TiRe contact on 6H-SiC (0001) by r2SCAN with HSE06 band edges (remark: this method failed its lab check) => ΦBn 0.30 eV, ΦBp 2.61 eV
interface between Au (111) and Ga-ended 211 MAX-structured Ti2GaC (0001) by r2SCAN+rVV10 => equilibrium interfacial distance d0 2.15 Å
a-Ca0.7Al0.3O0.99N0.11/GaN by dielectric-dependent PBE0 (remark: a learned potential made the glass) => computed forbidden gap width of the dielectric 4.635 eV
interface between Ru (0001) and litharge-structured SnO (001) by r2SCAN+rVV10 (remark: this method failed its lab check) => ideal work of separation 2.03 J/m^2, interfacial work of adhesion (bounded above by 2γ of the metal) 2.03 J/m^2, contact angle θ 112 °
R-3c GaF3(10-14) on I-42d SiO2(100) by r2SCAN+rVV10 with HSE06 band edges => ΔEv (film relative to the substrate) -2.07 eV, ΔEc (film relative to the substrate) -2.14 eV
NbRh contact on H-terminated diamond (110) by r2SCAN with HSE06 band edges (remark: this method failed its lab check) => ΦBn 4.85 eV, ΦBp 0.44 eV
ThS2 (001)/RuGa2 (010) interface by r2SCAN+rVV10 with HSE06 band edges => ΔEv (film relative to the substrate) -1.84 eV, ΔEc (film relative to the substrate) -0.78 eV
Si (110)/Ga2AsP (112) [zincblende (110)] interface, fit 2 by r2SCAN+rVV10 with dielectric-dependent hybrid r2SCAN band edges (remark: not checked against measurements) => ΔEv (film relative to the substrate) 0.06 eV, ΔEc (film relative to the substrate) -0.68 eV
TiSi2 (010) [Cmcm] on TeO2 (100) by r2SCAN+rVV10 (remark: this method failed a lab check: work of separation) => ideal work of separation 2.50 J/m^2
NbTe2 (20-1) on YbIn (100) by r2SCAN+rVV10 => ideal work of separation 1.77 J/m^2, d_min (film–substrate) 2.95 Å, ΔΦ (film relative to the substrate) 2.18 eV
NbC (100) on ZrN (100) by r2SCAN+rVV10 => ideal work of separation 3.75 J/m^2, d_min (film–substrate) 2.23 Å, ΔΦ (film relative to the substrate) 1.60 eV
InAs (100)/BaO2 (001) interface by r2SCAN+rVV10 with HSE06 band edges => ΔEv (film relative to the substrate) 1.97 eV, ΔEc (film relative to the substrate) -1.59 eV